## Zr4PdAg in P4/mmm, (101) facet, 12.6 Å film
HSE06 results
electron work function: 3.19 eV

## HfAg in P4/nmm, (001) facet, 13.1 Å film
r2SCAN results
electron work function: 4.33 eV

## CoAuSn4, (10-10) film, about 8 Å thick ({211} on the underlying cubic axes)
LDA results
electron work function: 4.47 eV

## Mg3Pd2Ag3 in P-62m, (10-10) facet, 12.6 Å film
r²SCAN+SOC results
electron work function: 3.97 eV

## ScAgSn in P63mc, (10-10) facet, 11.8 Å film
HSE06 results
electron work function: 4.52 eV

## Ti2W2C3 in C2/m, (001) surface, 10.3 Å film
r2SCAN results
electron work function: 4.06 eV

## CuTeSe in P213, (001) facet, 6.3 Å film
BLYP results
electron work function: 4.84 eV

## HfCu2Si2 in I4/mmm, (100) facet, 7.4 Å film
HLE17 results
electron work function: 5.17 eV

## ZrSn4S10, chlorine substituting for sulfur (ClS) (site 2 of 5) in a sheet, 1 in 20
r2SCAN results
remark: doubtful
electron work function: 5.49 eV

## ZrTiPd in P4/mmm, (110) facet, 9.0 Å film
rev-vdW-DF2 results
electron work function: 3.99 eV

## Ca3Ni4In4, (001) film, about 8 Å thick (on the ordered crystal's own axes), with Tl for the outermost In
PBEsol results
electron work function: 4.09 eV

## Sr4IrAu in P4/mmm, (101) facet, 16.9 Å film
HSE06 results
electron work function: 2.58 eV

## TaCrB4 in P6/mmm, (11-20) facet, 9.2 Å film
PBEsol results
electron work function: 5.12 eV

## CaAgGe2, (010) film, about 8 Å thick (on the ordered crystal's own axes), with Au for the outermost Ag
r2SCAN results
electron work function: 4.10 eV

## ScZr2Zn5 in I4/mmm, (100) facet, 4.4 Å film
HISS results
electron work function: 3.94 eV

## CaV2Ga4 in I4/mmm, (101) surface, 8.1 Å film
r²SCAN+SOC results
electron work function: 4.67 eV

## ScBiSe in P4/nmm, (110) facet, 10.8 Å film
HSE06 results
electron work function: 3.55 eV

## Ti6O in Cmmm, (010) surface, 12.2 Å film
v2-sregTM results
electron work function: 3.62 eV

## Mg2Pt3Pd8 in P-1, (010) facet, 17.7 Å film
BEEF-vdW results
electron work function: 4.70 eV

## Ta4FeRh, (101) film, about 8 Å thick
LDA results
electron work function: 4.13 eV

## ScZr2Au6 in C2/m, (100) facet, 6.5 Å film
HSE12s results
electron work function: 3.59 eV

## Y2SnN in R-3m, (11-20) facet, 7.0 Å film
mBEEF results
electron work function: 3.25 eV

## ZrMoGe in Pnma, (010) facet, 7.1 Å film
r²SCAN+SOC results
electron work function: 3.87 eV

## Co2AlSi in P4/mmm, (110) facet, 11.4 Å film
LDA results
electron work function: 5.12 eV